DFT results

GaIn3Sr2S8 in P222, No. 16
functional: vdW-DF3-opt1
remark: doubtful: it includes the strain energy of another functional's geometry
ΔH_mix relative to SrIn2S4 (I422) and SrGa2S4 (I422): 7.375 meV per atom